Calculated properties

r2SCAN meta-GGA gives tetragonal Na2H2S (space group I4/mmm, #139) a formation energy of -0.72 eV per atom.
r2SCAN meta-GGA gives monoclinic La3PdAg (space group C2/m, #12) a formation energy of -0.40 eV per atom.
r2SCAN meta-GGA gives orthorhombic V3W (space group Immm, #71) a formation energy of -0.04 eV per atom.
r2SCAN meta-GGA gives D019 Ti3Ga (space group P63/mmc, #194) a formation energy of -0.35 eV per atom.
r2SCAN+rVV10 predicts that triclinic C6N3S2F8 (space group P-1, #2) has a formation energy of -0.77 eV per atom.
r2SCAN meta-GGA gives tetragonal Fe5Co3 (space group P4/mmm, #123) a formation energy of -0.18 eV per atom.
r2SCAN meta-GGA gives orthorhombic BaPdScS3 (space group Cmcm, #63) a formation energy of -1.73 eV per atom.
r2SCAN meta-GGA gives hexagonal Ca2La3Ge3 (space group P63/mcm, #193) a formation energy of -0.84 eV per atom.
r2SCAN+rVV10 predicts that rhombohedral K4LiCe3Se8 (space group R-3m, #166) has a formation energy of -1.78 eV per atom.
r2SCAN meta-GGA gives tetragonal Ta2NbSb (space group P42/mmc, #131) a formation energy of -0.23 eV per atom.
r2SCAN meta-GGA gives Zr6NbIr5 (space group Cmmm) a formation energy of -0.78 eV per atom.
r2SCAN+rVV10 gives monoclinic PS3F (space group Pc, #7) a formation energy of -0.73 eV per atom.
r2SCAN+rVV10 predicts that tetragonal ordered Sn0.8Ge0.2Se (space group I4, #79) has a formation energy of -0.38 eV per atom.
In the lab, Ag3Sn (Pmmn) shows a formation enthalpy of -16.7 kJ/mol (ε, 298 K, nominal composition Ag0.744Sn0.256, tin solution calorimetry). r2SCAN meta-GGA predicts that orthorhombic Ag3Sn has a formation energy of 0.02 eV per atom.
r2SCAN meta-GGA gives Co3Ge2 (space group R-3m) a formation energy of -0.03 eV per atom.
r2SCAN meta-GGA predicts that V3NiRu4 (space group I4/mmm) has a formation energy of -0.26 eV per atom.
r2SCAN meta-GGA predicts that cubic La12Co6Al (space group Im-3, #204) has a formation energy of -0.04 eV per atom.
r2SCAN meta-GGA gives V2Ir3Pt (space group Cmmm) a formation energy of -0.52 eV per atom.
r2SCAN+U gives monoclinic Na3Ni2OsO6 (space group C2/m, #12) a formation energy of -1.55 eV per atom.
r2SCAN meta-GGA predicts that tetragonal Ru2MnGa (space group P4/mmm, #123) has a formation energy of -0.29 eV per atom.
r2SCAN+rVV10 gives tetragonal KHgF (space group P4/nmm, #129) a formation energy of -1.87 eV per atom.
r2SCAN meta-GGA gives tetragonal SrLaCu2O5 (space group P4/mmm, #123) a formation energy of -2.07 eV per atom.
r2SCAN+rVV10 gives monoclinic Tl2HgI2F2 (space group C2/m, #12) a formation energy of -1.22 eV per atom.
r2SCAN meta-GGA predicts that orthorhombic Nb3Ru4Sn (space group Pmma, #51) has a formation energy of -0.26 eV per atom.
r2SCAN meta-GGA gives tetragonal MnPdPtIn (space group I-4m2, #119) a formation energy of -0.61 eV per atom.
r2SCAN+rVV10 predicts that orthorhombic MgI2·8H2O (space group Cmce, #64) has a formation energy of -1.14 eV per atom.
r2SCAN+U gives Sr2YCoO6 (space group I4/mmm) a formation energy of -2.50 eV per atom.
r2SCAN meta-GGA gives tetragonal BaIr2Si2 (space group I4/mmm, #139) a formation energy of -0.90 eV per atom.
r2SCAN meta-GGA gives tetragonal Zr2FeRu (space group P4/mmm, #123) a formation energy of -0.38 eV per atom.
r2SCAN+rVV10 predicts that rhombohedral silver hexafluorophosphate (AgPF6) (space group R-3m, #166) has a formation energy of -2.48 eV per atom.
r2SCAN meta-GGA gives tetragonal Nb5GaSn2 (space group I4/mcm, #140) a formation energy of -0.31 eV per atom.
r2SCAN meta-GGA gives InTiS2 (space group R-3m) a formation energy of -1.19 eV per atom.